Compound  Space group  experiment  Functional  Refractive index at long wavelengths  Electronic permittivity  Refractive index at 589 nm  Birefringence at long wavelengths  Birefringence at 589 nm  Abbe number
monoclinic CoF₃  C2/m, No. 12  CoF3 (R-3c): refractive index = 1.703 (at 589 nm, middle principal value)  r²SCAN+U+rVV10 shifted to the HSE06 gap  1.63  2.65  1.66  0.202  0.229  23